Simulation summary

PuRhCr₂O₈ (space group Cmmm) by HSE06 → calculated bandgap 0.90 eV
C₃₀H₂₂N₄O₈ (space group P1̄) by HSE06 → calculated bandgap 3.56 eV
InLaS₂ (space group P6₃/mmc) by HSE06 → calculated bandgap 1.95 eV
AlGa₄In₃Ba₂ (space group P4̄m2) by r2SCAN → calculated bandgap 0.00 eV